Simulation summary

Calculations on AuPt5Mg6 (P2/m) with r2SCAN yield a lattice parameter along the a axis of 4.644 Å, a length of lattice vector b of 5.942 Å and a lattice constant c of 6.921 Å.
Calculations on Mg2Sn3Se2Te3 (Immm) with r2SCAN yield an electron effective mass m* of 0.26 m₀.
Calculations on gadolinium scandium oxide (010) (P21/m) (t_film = 7.7 Å) with r2SCAN yield a specific surface energy of 1.2 J m⁻².
Calculations on AgCr2S4 (001) (C2/m) (t_film = 15.8 Å) with HSE12 yield a magnetization M of 0.7 Bohr magnetons per atom.